Calculated properties

According to GGA-PBEsol, RhScGe in P-62m, #189 (uniaxial strain ε = +1.6% along [11-20]) has a density of states within about 0.2 eV of the Fermi energy of 0.429 states/eV per atom, a strain energy per atom of 2.415 meV/atom and a σ (uniaxial, tension positive) of 3.002 GPa.
According to GGA-PBEsol, Ru₇Ni in P-6m2, #187 (-1.5% equibiaxial strain in (10-10), other strain components zero) has a density of states within about 0.2 eV of the Fermi energy of 1.060 states/eV per atom, a strain energy per atom of 15.84 meV/atom and a mean in-plane normal stress in the tension-positive convention of -13.10 GPa.
According to LDA, Sn₃GaIn₂Ag₂ in C222, #21 (under biaxial strain of +2% in the (100) plane) (remark: doubtful) has a density of states within about 0.2 eV of the Fermi energy of 0.340 states/eV per atom.
According to r²SCAN, ε-Ti₂N in P4₂/mnm, #136 (+2.4% equibiaxial strain in (100), other strain components zero) has a density of states within about 0.2 eV of the Fermi energy of 0.484 states/eV per atom, a strain energy per atom of 21.12 meV/atom and a mean in-plane normal stress in the tension-positive convention of 10.94 GPa.